HSE06 hybrid DFT gives the (10-11) surface of LiCo6Ge6 (space group P6/mmm) (7.5 Å film) (remark: doubtful: it includes the strain energy of another functional's geometry) a surface energy of 1.88 J/m2.
r2SCAN meta-GGA gives BaAgSi (001) (space group P2₁3) (13.6 Å slab) a surface energy of 0.80 J/m2.
HSE06 hybrid DFT gives FrHPo (010) (space group Amm2) (12.5 Å slab) (remark: doubtful) a surface energy of 0.16 J/m2.
r²SCAN+rVV10 gives the (010) surface of AuAlS2 (space group P2/c) (14.1 Å film) a surface energy of 0.57 J/m2.
optB88-vdW gives Cs₄ZnAs₂ (112̄0) (space group R3̄m) (12.3 Å slab) (remark: doubtful: it includes the strain energy of another functional's geometry) a surface energy of 0.34 J/m2.
PET-OMAD-S (machine-learned potential) predicts that Y₃CuZn₂ (101) (space group P4/mmm) (13.2 Å slab) has a surface energy of 1.24 J/m2.
HSE06 hybrid DFT predicts that BaCrS₃ (101̄0) (space group P6₃/mmc) (11.4 Å slab) (remark: doubtful: it includes the strain energy of another functional's geometry) has a surface energy of 0.22 J/m2.
r²SCAN+D4 gives Au₅Cu₆Zn (001) (space group Immm) (17.7 Å slab) a surface energy of 1.50 J/m2.
vdW-DF3-opt1 gives RuPt (110) (space group P4/mmm) (9.5 Å slab) a surface energy of 2.81 J/m2.
DFT (PBEsol) predicts that the (10-10) surface of Mg3RhAg2 (space group P-3m1) (3.9 Å film) has a surface energy of 1.15 J/m2.
WC predicts that MgSc₂B₆ (101̄0) (space group P6/mmm) (14.0 Å slab) (remark: doubtful: it includes the strain energy of another functional's geometry) has a surface energy of 3.28 J/m2.
r2SCAN meta-GGA gives TaNb₂C₃ (100) (space group P4/nmm) (7.9 Å slab) a surface energy of 3.35 J/m2.
SevenNet-0 (machine-learned potential) predicts that ZrCrB (001) (space group P4/nmm) (6.7 Å slab) has a surface energy of 1.32 J/m2.
r2SCAN meta-GGA predicts that the (11-20) surface of TaCrGaC (space group P-3m1) (6.0 Å film) has a surface energy of 2.20 J/m2.
MEAM (force field) predicts that Mn₂Fe₃Co₂ (110) (space group C2/m) (3.8 Å slab) has a surface energy of 1.96 J/m2.
HSE06 hybrid DFT predicts that RaAg₂SnSe₄ (100) (space group I222) (10.5 Å slab) (remark: doubtful: the cells may differ in a second way, such as a distortion that only some of them made, so their differences needn't come from the stated change) has a surface energy of 0.31 J/m2.
MACE-MPA-0 (machine-learned potential) predicts that Ta₄Nb₅ (100) (space group I4/mmm) (9.8 Å slab) has a surface energy of 2.46 J/m2.
DFT (PBEsol) gives Sc₅Ru₄Au (110) (space group P4/mmm) (6.8 Å slab) a surface energy of 2.02 J/m2.
DFT-LDA gives the (10-10) surface of Zr3In (space group P63/mmc) (10.8 Å film) (remark: doubtful: it includes the strain energy of another functional's geometry) a surface energy of 1.90 J/m2.
HSEsol gives Ti₂Al (001) (space group Pnma) (12.6 Å slab) (remark: doubtful: it includes the strain energy of another functional's geometry) a surface energy of 2.20 J/m2.
r2SCAN meta-GGA gives Hf₂Rh₆C (111) (space group Fm3̄m) (4.6 Å slab) a surface energy of 2.40 J/m2.
DFT (PBEsol) gives Y₃FeAl₃Sn₂ (101̄0) (space group P6̄2m) (6.2 Å slab) a surface energy of 1.21 J/m2.
MACE-MPA-0 (machine-learned potential) gives Hf₅In₃ (110) (space group P4/mmm) (6.5 Å slab) a surface energy of 1.44 J/m2.
r2SCAN meta-GGA gives Ca₄PbTe₅ (001) (space group I4/mmm) (15.8 Å slab) a surface energy of 0.36 J/m2.
HSE06 hybrid DFT gives the (10-10) surface of IrCo4Pt (space group P-3m1) (4.5 Å film) (remark: doubtful: it includes the strain energy of another functional's geometry) a surface energy of 1.86 J/m2.
DFT-LDA gives CoNi₂Cu₂Al₅ (110) (space group P4mm) (8.2 Å slab) (remark: doubtful: it includes the strain energy of another functional's geometry) a surface energy of 1.89 J/m2.
HISS gives Ti₄Nb₃ (110) (space group I4/mmm) (11.5 Å slab) (remark: doubtful: it includes the strain energy of another functional's geometry) a surface energy of 2.08 J/m2.
EAM (force field) gives CoNi₂Cu (110) (space group P4/mmm) (3.5 Å slab) a surface energy of 1.86 J/m2.
DFT (PBEsol) gives the (100) surface of ZrNbSn (space group I4/mmm) (8.0 Å film) a surface energy of 2.13 J/m2.
HSE12s gives the (110) surface of PtPd5Ag4 (space group P4/mmm) (3.9 Å film) (remark: doubtful: it includes the strain energy of another functional's geometry) a surface energy of 1.22 J/m2.
EAM (force field) predicts that Au₂Ag (001) (space group I4/mmm) (6.1 Å slab) has a surface energy of 1.32 J/m2.
SevenNet-0 (machine-learned potential) gives WTi₃Mo₂C₆ (100) (space group C2/m) (4.6 Å slab) a surface energy of 3.19 J/m2.